low-density a-SiO₂, reaction Si-O + H2O → Si-OH + H-O of one molecule with one Si-O bond, mean over 3 typical bonds by rev-vdW-DF2 on r2SCAN+rVV10 geometries (remark: barely checked against measurements; the glass is a bond-switching model; probably about 0.2 eV too low, to judge by coupled cluster on molecules) → TS energy (relative to the isolated molecule and bare glass) 1.29 eV, activation energy relative to the molecule's lowest-energy state next to the bond 1.56 eV
hydroxylated monoclinic HfO2(-111), with 2.3 terminal OH and 2.3 bridging OH per nm², reaction O-H* + SiMe3(NMe2) → O-SiMe3* + HNMe2 (SiMe3(NMe2) = (dimethylamino)trimethylsilane), 1.31 nm² cell by rev-vdW-DF2//r2SCAN+rVV10 (remark: r2SCAN+rVV10 missed its lab check on barriers; the reference surface relaxed to a lower form) → saddle-point energy relative to the isolated reactants -0.19 eV
bare amorphous Al2O3, reaction [C4H12NSi]* + Hf(NMe2)4 → NMe2* + [C4H12NSi]Hf(NMe2)3* (Hf(NMe2)4 = tetrakis(dimethylamido)hafnium) at a full inhibitor layer of (dimethylamino)trimethylsilane (bound by SiMe3(NMe2) → SiC4H12N* + CH3*; 0.9 per nm²), 1.11 nm² cell by optB88-vdW//r2SCAN+rVV10 (remark: not checked against measurements; a higher saddle may lie on the way; an unconfirmed saddle; one patch of a glass that a learned potential made) → saddle-point energy relative to the isolated reactants -0.24 eV, activation barrier from the adsorbed state 1.16 eV
pristine Mo(110) surface, etch step CH3F(g) → CH3 (on 3 Mo) + F (on 3 Mo) (CH3F breaking its C-F bond), 1.12 nm² cell by r2SCAN+rVV10 (remark: not checked against measurements) → ΔETS (relative to the separated reactants) 0.41 eV, energy barrier for the back reaction 3.34 eV
wurtzite CoO(0001) with 5.7 bridging OH per nm² (a model of cobalt's native oxide), reaction [C2H3O2]* + Hf(NMe2)4 → NMe2* + [C2H3O2]Hf(NMe2)3* (Hf(NMe2)4 = tetrakis(dimethylamido)hafnium) at a full inhibitor layer of acetic acid (bound by AcOH + OH* → C2H3O2* + H2O; 5.7 per nm²), less one molecule per cell,, 1.40 nm² cell by optB88-vdW//r2SCAN+rVV10 (remark: not checked against measurements; other bonds change too; the top may be a constrained point on the way into the layer; this method nearly closes the oxide's gap) → saddle-point energy relative to the isolated reactants 1.40 eV
pristine Ru(0001), reaction HfCp(NMe2)3 → Hf(C5H5)(NMe2)2* + NMe2* (HfCp(NMe2)3 = (cyclopentadienyl)tris(dimethylamido)hafnium) at a full inhibitor layer of benzaldehyde (bound by benzaldehyde → C7H5O* + ½ H2; 2.5 per nm²), less one molecule per cell,, 1.57 nm² cell by rev-vdW-DF2//r2SCAN+rVV10 (remark: not checked against measurements) → saddle-point energy relative to the isolated reactants 1.00 eV, activation barrier from the adsorbed state 1.99 eV, ΔE‡ shift of the TS level by the inhibitor (inhibited − uninhibited, best site on each) 2.78 eV, reaction energy before product desorption, relative to the separated reactants 0.48 eV
pristine Cu(111), reaction HfCp(NMe2)3 → C11H22HfN3* + H* (by C-H scission; HfCp(NMe2)3 = (cyclopentadienyl)tris(dimethylamido)hafnium) at a full inhibitor layer of pivalic acid (bound by tBuCOOH → C5H9O2* + ½ H2; 3.4 per nm²), 1.48 nm² cell by optB88-vdW//r2SCAN+rVV10 (remark: not checked against measurements; an unconfirmed saddle; the inhibitors move aside, over an unknown barrier) → saddle-point energy relative to the isolated reactants 0.84 eV, activation barrier from the adsorbed state 1.68 eV, ΔE‡ shift of the TS level by the inhibitor (inhibited − uninhibited, best site on each) 1.37 eV
a-Si₃N₄ surface bearing 4.3 NH₂ groups and 4.3 NH groups per nm², reaction Mo(CO)6 → MoC6O6(NH2)* (in which the surface's Si-N bond parts, with what it took from the surface in brackets) at a full inhibitor layer of butyltrihydroxysilane (bound by Si(nBu)(OH)3 + NH2* → SiC4H11O3* + NH3; 3.4 per nm²), 1.16 nm² cell by HSE06-D3(BJ)//r2SCAN+rVV10 (remark: not checked against measurements; from a constrained structure, not a true saddle; its edge-sharing tetrahedra may be unusually reactive; one patch of a glass that a learned potential made; the slab has a lower form) → saddle-point energy relative to the isolated reactants 3.96 eV, activation barrier from the adsorbed state 4.49 eV, ΔE‡ shift of the TS level by the inhibitor (inhibited − uninhibited, best site on each) 3.08 eV
OH-terminated a-MoO₃ (4.1 OH/nm²) as a model for molybdenum native oxide, reaction [C4H9S]* + HfCl4 → Cl* + [C4H9S]HfCl3 at a full inhibitor layer of butanethiol (bound by BuSH + OH* → C4H9S* + H2O; 4.1 per nm²), 1.46 nm² cell by HSE06-D3(BJ)//r2SCAN+rVV10 (remark: not checked against measurements; from a constrained structure, not a true saddle; one patch of a glass that a learned potential made; the products lie above the transition state) → saddle-point energy relative to the isolated reactants 1.13 eV
Cu2O(100) with 5.6 bridging OH per nm² (a model of copper's native oxide), reaction O-H* + HfCl4 → O-HfCl3* + HCl at a full inhibitor layer of (dimethylamino)trimethylsilane (bound by SiMe3(NMe2) + H* → SiC3H9* + C2H7N; 2.8 per nm²), less one molecule per cell,, 1.43 nm² cell by rev-vdW-DF2//r2SCAN+rVV10 (remark: not checked against measurements) → saddle-point energy relative to the isolated reactants -0.26 eV, activation barrier from the adsorbed state 1.07 eV, ΔE‡ shift of the TS level by the inhibitor (inhibited − uninhibited, best site on each) 0.26 eV, reaction energy before product desorption, relative to the separated reactants -0.38 eV, ΔE_rxn (separated reactants → separated products) -0.29 eV
amorphous WO₃ with an OH density of 4.1 nm⁻², as a model of native W oxide, reaction O-[C3H9Si]* + MoCl5 → O-MoCl4* + [C3H9Si]Cl at a full inhibitor layer of (dimethylamino)trimethylsilane (bound by SiMe3(NMe2) + H* → SiC3H9* + C2H7N; 2.7 per nm²), 1.46 nm² cell by rev-vdW-DF2//r2SCAN+rVV10 (remark: not checked against measurements; a surface atom is drawn up, over an unknown barrier; an unconfirmed saddle; one patch of a glass that a learned potential made) → saddle-point energy relative to the isolated reactants 1.74 eV, activation barrier from the adsorbed state 2.18 eV
amorphous fluorinated silicon oxide (SiOF) with 7 at.% fluorine (simulation cell Si₃₆F₈O₆₈), reaction Si-O + HCl → Si-Cl + H-O of one molecule with one Si-O bond, at one 1.62 Å bond picked as typical, with the attacked Si bonded to 4 O, and the leaving O to 2 Si at an angle of 142° to the bond by r2SCAN+rVV10 (remark: barely checked against measurements; the glass is a bond-switching model; probably about 0.2 eV too low, to judge by coupled cluster on molecules; the highest of 2 saddles) → TS energy (relative to the isolated molecule and bare glass) 1.57 eV, activation energy relative to the molecule's lowest-energy state next to the bond 2.05 eV
bare W(110), reaction Hf(OiPr)4 → C12H27HfO4* + H* (by C-H scission; Hf(OiPr)4 = tetraisopropoxohafnium) at a full inhibitor layer of (dimethylamino)trimethylsilane (bound by SiMe3(NMe2) → SiC5H14N* + ½ H2; 2.0 per nm²), 1.48 nm² cell by r2SCAN+rVV10 (remark: not checked against measurements; an unconfirmed saddle; the inhibitors move aside, over an unknown barrier) → saddle-point energy relative to the isolated reactants 0.46 eV, activation barrier from the adsorbed state 1.30 eV, ΔE‡ shift of the TS level by the inhibitor (inhibited − uninhibited, best site on each) 3.81 eV
clean TiN(100), reaction MoCl5 → MoCl4* + Cl* at a full inhibitor layer of butyltrihydroxysilane (bound by Si(nBu)(OH)3 → SiC4H11O3* + ½ H2; 5.6 per nm²), 1.78 nm² cell by r2SCAN+rVV10 (remark: not checked against measurements; a surface atom is drawn up, over an unknown barrier; from a constrained structure, not a true saddle) → saddle-point energy relative to the isolated reactants 3.99 eV, ΔE‡ shift of the TS level by the inhibitor (inhibited − uninhibited, best site on each) 9.62 eV
hydrogenated amorphous silicon carbonitride (a-SiCN:H, 21 at.% H, Si₄₆N₃₂C₂₆H₂₈ cell), reaction Si-C + NH3 → Si-NH2 + H-C of one molecule with one Si-C bond, at one 1.88 Å bond picked as typical, with the attacked Si bonded to 2 N and 2 C, and the leaving C to 1 H and 3 Si at angles of 109°, 114° and 116° to the bond by PBE0-D3(BJ) on r2SCAN+rVV10 geometries (remark: barely checked against measurements; the glass is a bond-switching model; this glass's gap and easiest reactions may be those of defects; probably about 0.2 eV too low, to judge by coupled cluster on molecules) → TS energy (relative to the isolated molecule and bare glass) 0.97 eV, activation energy relative to the molecule's lowest-energy state next to the bond 1.58 eV
amorphous-phase Al₂SiO₅, reaction Si-O + H2O → Si-OH + H-O of one molecule with one Si-O bond, at one 1.66 Å bond picked as typical, with the attacked Si bonded to 4 O, and the leaving O to 1 Si and 2 Al at angles of 106° and 116° to the bond by r2SCAN+rVV10 (remark: barely checked against measurements; a learned potential made the glass; other bonds change too; probably about 0.2 eV too low, to judge by coupled cluster on molecules; the search is unsure in glasses with a metal; the highest of 2 saddles; the attacked bond doesn't fully break; a higher saddle may lie on the way) → TS energy (relative to the isolated molecule and bare glass) 1.20 eV